Calculated properties

## chalcopyrite SnMgAs2, (110) surface plane, against: GaAs
band alignment in G0W0 (on r²SCAN's bands) results
remark: about 0.3 eV more on a face of like energy
G0W0 conduction band offset relative to GaAs: -0.32 eV